First-principles data

HSE06 predicts that a complex of an aluminum dopant on a hafnium site and the hydrogen interstitial in ferroelectric orthorhombic HfO2 (charge -1, spin 1/2, about C1 symmetry, nucleus: Hf with 7 O at 2.03 to 2.27 Å, 5.91 Å from the atom with the most spin) (remark: hardly checked against measurements for such a metal; this charge is never the stable one; the electron may be partly the host's own; the orbital term is left out, and may be large; the isotropic part lacks core polarization) has an A_iso(¹⁷⁷Hf) of 13.3 MHz and a ¹⁷⁷Hf dipolar HFC A_dip (A∥ = A_iso + 2A_dip) of 0.38 MHz.